Crystal; Space group; Functional; Result
CoNiAl2; Pmn21; BLYP; D(E) averaged from about 0.2 eV below to about 0.2 eV above EF 0.671 states/eV per atom
Lu2Si3N4O3; P-421m; MACE-MPA-0 (machine-learned potential); formation energy -2.2 eV per atom